Computed values

PBEsol predicts that a neutral Sb-on-Te antisite (site 2 of 2) in La8 P3 Sb1 Te4 (space group R-3m) (32-atom cell, from the pure elements) has an E_form of 0.97 eV.

PET-MAD-S 1.6 (machine-learned potential) gives a neutral vacant Al site in Al2 Hf3 In1 Ni1 Rh2 (space group Cm) (27-atom cell, from the pure elements) an E_form of 2.94 eV.

HSE06 predicts that a neutral vacant Zr site (site 1 of 3) in Hf1 P2 Sb2 Zr3 (space group P3m1) (32-atom cell, from the pure elements) (remark: doubtful: it includes the strain energy of another functional's geometry) has an E_form of 4.12 eV.

PBEsol gives a neutral interstitial H atom in As1 Br6 Cs2 Na1 (space group Fm-3m) (30-atom cell, from the pure elements) an E_form of 1.71 eV.

r²SCAN gives a neutral C vacancy in ScCo2NiC (space group P4/mmm) (30-atom cell, from the pure elements) (remark: doubtful: it includes the strain energy of another functional's geometry) an E_form of -0.41 eV.

PBEsol predicts that a neutral interstitial He atom in Ba8Bi5Se (barium bismuth selenide) (space group I-4) (28-atom cell, from the pure elements) has an E_form of 0.53 eV.

r²SCAN gives a neutral vacant Cu site in intermetallic Cu2In (space group Cmcm) (36-atom cell, Cu-rich) an E_form of 0.42 eV.

PET-OMat-S (machine-learned potential) predicts that a neutral vacant Ni site in intermetallic Sc5Ni2Bi (space group I4/mcm) (32-atom cell, from the pure elements) (remark: doubtful: it relaxed to a cell whose proportions differ from the given one's by over 8%) has an E_form of 1.61 eV.

PET-OMat-S (machine-learned potential) predicts that a neutral interstitial H atom in ZrNb2MoS8 (zirconium niobium molybdenum sulfide) (space group Imm2) (24-atom cell, from the pure elements) (remark: doubtful: it includes the strain energy of another functional's geometry) has an E_form of -0.38 eV.

r²SCAN predicts that a neutral Ti-on-Mo antisite (next to 7 Nb and 1 Ti) in intermetallic TiNb5Mo6 (space group Immm) (24-atom cell, from the pure elements) has an E_form of 0.14 eV.

PBEsol gives a neutral interstitial O atom in intermetallic MoPd2 (space group I4/mmm) (27-atom cell, Pd-rich) an E_form of -0.49 eV.

PBEsol predicts that a neutral Ge-on-Se antisite (site 1 of 3) in Ge7 Se3 Sn1 Te5 (space group Pm) (32-atom cell, from the pure elements) has an E_form of 1.47 eV.

HSE06 predicts that a neutral Ga-on-Al antisite in Ga3Al2N2P3 (space group I-4m2) (50-atom cell, from the pure elements) has an E_form of 1.01 eV.

PBEsol predicts that a neutral Zn-on-In antisite (site 2 of 3) in intermetallic Ba2Zn3In4Sn (space group P-4m2) (30-atom cell, from the pure elements) has an E_form of 0.49 eV.

HSE06 predicts that a neutral vacant Sb site in Al3 As4 In3 Sb2 (space group C222) (24-atom cell, from the pure elements) (remark: doubtful: it includes the strain energy of another functional's geometry) has an E_form of 3.01 eV.

SOGGA11 gives a neutral vanadium-on-Fe antisite in intermetallic VFe2Pt9 (space group P4/mmm) (48-atom cell, from the pure elements) (remark: doubtful: it includes the strain energy of another functional's geometry) an E_form of -1.19 eV.

SevenNet-l3i5 (machine-learned potential) predicts that a neutral F vacancy in KCdCO3F (space group P-6c2) (42-atom cell, from the pure elements) has an E_form of 3.92 eV.

PBEsol predicts that a neutral Sr vacancy (site 2 of 4) in Sr10Bi4O3 (space group I4/mmm) (34-atom cell, from the pure elements) has an E_form of -0.49 eV.

PBEsol predicts that a neutral vacant F site (site 2 of 2) in CaIrO3-type NaZnF3 (30-atom cell, from the pure elements) has an E_form of 5.38 eV.

PBEsol predicts that a neutral P vacancy in CoPTe (space group Pmn21) (24-atom cell, from the pure elements) has an E_form of 2.43 eV.

TPSS gives a neutral interstitial H atom in VMo3N4 (vanadium molybdenum nitride) (space group P-6m2) (32-atom cell, from the pure elements) (remark: doubtful: it includes the strain energy of another functional's geometry) an E_form of 1.21 eV.

OFR2 predicts that a neutral Te-on-Ge antisite (site 4 of 4) in Ge4 Se3 Sn1 Te2 (space group Cm) (30-atom cell, from the pure elements) (remark: doubtful: it includes the strain energy of another functional's geometry) has an E_form of 1.26 eV.

PET-OMat-S (machine-learned potential) gives a neutral La-on-In antisite (12-fold site) in intermetallic LaCoIn5 (space group P4/mmm) (28-atom cell, from the pure elements) an E_form of 1.09 eV.

r2SCAN+D3(BJ)-ATM+SOC predicts that a neutral vacant Ta site (site 1 of 2) in Ta3Nb5P8 (tantalum niobium phosphide) (space group P1) (32-atom cell, from the pure elements) (remark: doubtful: it includes the strain energy of another functional's geometry) has an E_form of 4.78 eV.

WC predicts that a neutral vacant O site (site 1 of 2) in Ag1 B1 O2 (space group C2/m) (32-atom cell, from the pure elements) (remark: doubtful: it includes the strain energy of another functional's geometry) has an E_form of 4.87 eV.

SOGGA gives a neutral vacant Au site in intermetallic Mg4AuCu (space group I422) (48-atom cell, from the pure elements) (remark: doubtful: it includes the strain energy of another functional's geometry) an E_form of 2.05 eV.

r²SCAN predicts that a neutral Mo-on-Al antisite (site 2 of 4) in intermetallic WMoCuAl9 (space group P312) (36-atom cell, from the pure elements) has an E_form of -0.26 eV.

r²SCAN gives a neutral interstitial H atom in Mg3Cd2ZnS6 (magnesium cadmium zinc sulfide) (space group P3m1) (48-atom cell, from the pure elements) an E_form of 2.40 eV.

SG4 gives neutral interstitial La in intermetallic La2NiAg (space group P2_1/m) (32-atom cell, from the pure elements) (remark: doubtful: it includes the strain energy of another functional's geometry) an E_form of 0.88 eV.

SCAN+rVV10 predicts that a neutral vacant Si site (site 2 of 2) in Ge1 O4 Si1 (space group Pmmm) (48-atom cell, from the pure elements) (remark: doubtful: it includes the strain energy of another functional's geometry) has an E_form of 15.31 eV.

MACE-MPA-0 (machine-learned potential) predicts that a neutral Sc-on-Y antisite (site 2 of 4) in Y4ScSe7 (yttrium scandium selenide) (space group Cm) (36-atom cell, from the pure elements) has an E_form of 0.47 eV.

HSE06 predicts that a neutral Se-on-S antisite (site 1 of 6) in Cd4 Hg3 S6 Se1 (space group R3m) (42-atom cell, from the pure elements) (remark: doubtful: it includes the strain energy of another functional's geometry) has an E_form of 0.06 eV.